The etch step (*F)(*PF)GaF2 → the surface without it + GaF3(g) (GaF3 leaving; once the site has reacted with 3 F2) on bare GaP(110) (1.25 nm² cell) was studied in r²SCAN+rVV10 (remark: it's only for a move to another site; the saddle may be that of another motion), where its atomic charge of the reacting P atom at the transition state from Bader analysis equals 0.31 e and its atomic charge of the reacting F atom at the transition state from Bader analysis equals -0.77 e.